DFT results

NiTiTe4 [P21/m] by r2SCAN+rVV10 -> formation energy -0.49 eV/atom
monoclinic Ge2S4F [P21/c, No. 14] by r2SCAN -> formation energy -0.74 eV/atom
orthorhombic Mn3CrO2F4 [Ibca, No. 73] by r2SCAN+U -> formation energy -2.47 eV/atom
orthorhombic Pd5As3 [Pmmn, No. 59] by r2SCAN+rVV10 -> formation energy -0.33 eV/atom
tetragonal ScGaO [P4/nmm, No. 129] by r2SCAN -> formation energy -2.22 eV/atom
tetragonal FeRuO4 [I41md, No. 109] by r2SCAN+U -> formation energy -1.39 eV/atom
orthorhombic MnSeO4 [Cmcm, No. 63] by r2SCAN+U+rVV10 -> formation energy -1.29 eV/atom
tetragonal SbSe3 [I4/mmm, No. 139] by r2SCAN+rVV10 -> formation energy 0.00 eV/atom
orthorhombic In2Sn2S5 [Pmc21, No. 26] by r2SCAN+rVV10 -> formation energy -0.65 eV/atom
cubic Lu2BeO4 [Fd-3m, No. 227] by r2SCAN -> formation energy -3.16 eV/atom
orthorhombic Li2CoP4O12 [Pnma, No. 62] by HSE06 -> formation energy -2.27 eV/atom
tetragonal ZrAu2Al2 [P4/nmm, No. 129] by r2SCAN -> formation energy -0.55 eV/atom